Computed values

orthorhombic TiFeCoNi (#47) was studied in DFT-r2SCAN, where its imaginary part of the interband dielectric function at 0.5 eV equals 24, its imaginary part of the interband dielectric function at 0.75 eV equals 19, its imaginary part of the interband dielectric function at 1 eV equals 20, its imaginary part of the interband dielectric function at 1.25 eV equals 24, its imaginary part of the interband dielectric function at 1.5 eV equals 33 and its imaginary part of the interband dielectric function at 2 eV equals 41.
orthorhombic BaV10O15 (#64) was studied in r2SCAN+U, where its me*[001] equals 12 mₑ, its electron mass parallel to the a-axis equals 32 mₑ and its b-axis electron effective mass equals 41 mₑ.
Within r2SCAN+U, rhombohedral Fe2(CO3)3 (#146) is found to have a density of states effective mass for electrons of 21 mₑ, a CB effective density of states at room temperature of 2.5e+21 cm^-3, an energy difference from the first conduction band to the next with the same spin of 0.02 eV, a hole eff. mass of 36 mₑ, a hole density-of-states effective mass of 19 mₑ and an effective density of states in the valence band at room temperature of 2.1e+21 cm^-3.
monoclinic C3H6S4 (#14) was studied in r2SCAN+rVV10, where its me* equals 0.77 mₑ.
Ti3Mn4P4 (Immm) was studied in DFT-r2SCAN, where its fractional change in magnetic moment per fractional change in volume equals 2.55 and its bulk modulus −V(∂P/∂V) equals 126 GPa.
Within r2SCAN+rVV10, tetragonal Rb2RuBrCl5 (#107) is found to have a largest local spin moment inside an integration sphere of 1.35 μB.
Within DFT-r2SCAN, cubic Cu2IrGa (#216) is found to have a DOS at EF of 0.35 per eV per atom.
Within DFT-r2SCAN, monoclinic YCu3Si2 (#12) is found to have an imaginary part of the interband dielectric function at 0.5 eV of 77, an imaginary part of the interband dielectric function at 0.75 eV of 43, an imaginary part of the interband dielectric function at 1 eV of 33, an imaginary part of the interband dielectric function at 1.25 eV of 20, an imaginary part of the interband dielectric function at 1.5 eV of 17 and an imaginary part of the interband dielectric function at 2 eV of 12.
Within r2SCAN+U shifted to the HSE06 gap, rhombohedral Ba3V(BO3)3 (#148) is found to have an ordinary refractive index at 589 nm of 1.80 and a refractive index along the c axis at 589 nm of 1.82.
Within DFT-r2SCAN, orthorhombic BaCu5Au7 (#44) is found to have a σ_abs/V for a small spherical nanoparticle in water at λ = 400–700 nm of 24 μm²/μm³ and a σ_abs/V for a small spherical nanoparticle in water at λ = 700–1350 nm of 3.7 μm²/μm³.
rhombohedral Rb8I4Br3Cl (#166) was studied in r2SCAN+rVV10, where its energy above the convex hull equals 10 meV/atom, its cohesive energy (E_coh) equals 3.01 eV/atom, its density equals 3.50 g/cc and its DFT+SOC formation energy equals -1.867 eV/atom.
Within r2SCAN+rVV10 shifted to the HSE06 gap, monoclinic LiPbAuSe2 (#13) is found to have an index of refraction at 589 nm for light polarized perpendicular to the ab-plane of 3.28, a na(589 nm) of 3.53 and a b-axis refractive index at 589 nm of 3.65.